Computed values

Within r²SCAN, Au₂Cs₃F (Cmcm, no. 63) is found to have an EFG tensor eigenvalue Vzz for F of 0.163 ×10²¹ V/m² and an EFG asymmetry (F) of 0.86. Within r²SCAN, Na₂SnC₄O₈ (C2/c, no. 15) is found to have a ∂Eg/∂p of -46.6 meV/GPa, a calculated change in band gap per unit volumetric strain of 1.18 eV, a calculated volume deformation potential of the minimum direct band gap of 1.45 eV and a bulk modulus (K) of 25.4 GPa. Within r²SCAN, MoAl12 (Im-3) is found to have a n(Mo 4d) per atom summed over filled states of 5.9, a centroid of the occupied Mo 4d PDOS (EF = 0) of -2.20 eV, a n(Al 3p) per atom summed over filled states of 2.1 and a centroid of the occupied Al 3p PDOS (EF = 0) of -3.86 eV. Within r²SCAN, AlCuF₆ (R3̄, no. 148) is found to have a net spin moment of 0.25 Bohr magnetons per atom. Within r²SCAN, NaOsO3 (Pnma) is found to have an avg. Bader vol. (Na) of 7.5 Å3, an avg. Bader vol. (Os) of 10.6 Å3 and an avg. Bader vol. (O) of 12.0 Å3. Within r²SCAN, A15 SnMo₃ is found to have an electronic density of states N(EF) with SO coupling of 0.55 per eV per atom. Within r2SCAN+rVV10 shifted to the HSE06 gap, AuLaCaSe₃ (Cmcm, no. 63) is found to have a calculated absorption threshold measured from the band-gap energy of 0.18 eV, a direct absorption edge (α = 10 μm⁻¹) of 2.84 eV, an α_dir(589 nm) of 1.1 per μm and a η_max of an ideal 0.5 μm thick solar cell (direct transitions only) of 20.2 %. Within r2SCAN+rVV10, IrLa₅Sb₂ (Pnma, no. 62) is found to have an EFG tensor eigenvalue Vzz for Sb of -5.59 ×10²¹ V/m², an EFG asymmetry (Sb) of 0.12, a magnitude of e²qQ/h at the Sb site of 73.4 MHz and a highest nuclear quadrupole resonance frequency of antimony of 22.0 MHz. Within r²SCAN, SnCu₂Y₂Si (P6̄m2, no. 187) is found to have an E_f of -0.64 eV atom⁻¹. Within r2SCAN+rVV10, Na2HgSnTe4 (C2) is found to have an E_f of -0.51 eV atom⁻¹. Within r2SCAN+rVV10, AlAg₅Cl₈ (I4̄m2, no. 119) is found to have a n(Ag 4d) per atom summed over filled states of 9.9, an occupied Ag 4d band center relative to the valence band maximum of -2.54 eV, a n(Al 3p) per atom summed over filled states of 1.5, a n(Cl 3p) per atom summed over filled states of 5.5 and an occupied Cl 3p band center relative to the valence band maximum of -3.42 eV. AgSn3Se4 (Cmmm) was studied in r2SCAN+rVV10, where its compression modulus equals 62 GPa.